First-principles data

Within optB88-vdW, trigonal Hf5ZrO3 (space group P31m) (remark: doubtful: it includes the strain energy of another functional's geometry) is found to have a formation energy of -1.9 eV per atom.